[HSE] GaN, vacancy–hydrogen complex (V_Ga–H_i), charge 0, spin 1, about Cs symmetry, nucleus: Ga with 4 N at 1.93 to 1.95 Å, 1.93 Å from the atom with the most spin, mean of 2 alike, the lower in isotropic coupling's size of 2 such: CQ(⁶⁹Ga) = 11.1 MHz, nuclear quadrupole coupling asymmetry η = 0.20, atomic spin population (Voronoi partitioning) = -0.006 electrons, s contribution to the site's PAW-sphere spin magnetisation = -0.006 electrons, spin-up minus spin-down p occupation in the atom's PAW sphere = -0.011 electrons, d-projected spin magnetization within the atom's PAW sphere = 0.009 electrons
[r²SCAN on HSE06 geometries] beta-Ga2O3 in C2/m, vacancy of Ga, charge +1, spin 1, on the Ga site with 4 O at a mean 1.84 Å, about C1 symmetry, nucleus: Ga with 5 O at 1.88 to 2.05 Å, part of the defect, 3.5 Å from the atom with the most spin (remark: a lower, rearranged state exists; the state is in doubt): CQ(⁶⁹Ga) = -25.3 MHz, atomic spin population (Voronoi partitioning) = -0.002 electrons